At the rev-vdW-DF2 level, HfWCN (space group P3m1) (cell parameters taken from HfNbCN) shows a mean density of states in a window of roughly ±0.2 eV centred on EF of 0.487 states/eV per atom and a Fermi-surface average of vF of 4.145 10⁵ m/s.

According to GGA-PBEsol, TiVCu3In3 (space group P4mm) has a mean density of states in a window of roughly ±0.2 eV centred on EF of 0.725 states/eV per atom.